{"formula": "regular network O atom close to the interface of amorphous Al2O3 on amorphous InGa3Zn2O8", "case": "2.8 Å into the amorphous InGa3Zn2O8 from interface 2, total charge +1, reaction: O-H → H on another O, sought towards the channel's middle", "xc": "r2SCAN meta-GGA", "remark": "one path at one site in one model; the products have a lower arrangement; only H's modes are counted; not checked against measurements", "zero-point correction to the forward barrier (with hydrogen) [eV]": -0.140, "zero-point correction to the forward barrier (with deuterium) [eV]": -0.099, "zero-point correction to the reverse barrier (with hydrogen) [eV]": -0.141, "zero-point correction to the reverse barrier (with deuterium) [eV]": -0.099, "zero-point correction to the reaction energy (with hydrogen) [eV]": 0.001, "zero-point correction to the reaction energy (with deuterium) [eV]": 0.000}